Simulation summary

compound  space group  method  lightness in the CIE L*a*b* color space  a* coordinate in CIELAB color space  yellowness (b*)  chroma C*
ReBe22  Fd-3m  r²SCAN  78  -4  5  6
YScAu6  Pmm2  r²SCAN  78  2  10  11
Nb4AuC2As  P-6m2  r²SCAN  76  5  0.00  5
Mg6RuGa2  P-62m  r²SCAN  86  0.00  3  3